wurtzite AlN doped with 25% Sc on the cation sites, (0001) layer biaxially strained by +3%, one Al₃₆Sc₁₂N₄₈ quasirandom cell, no configurational averaging by r2SCAN (remark: not checked against measurements) -> stiffened longitudinal acoustic velocity along c 8.84 km s⁻¹